At the DFT-LDA level, a 2D slab of ScSbSeTe₂ (R3m, rhombohedral) (2-layer slab) (remark: doubtful) shows an EA of 3.54 eV.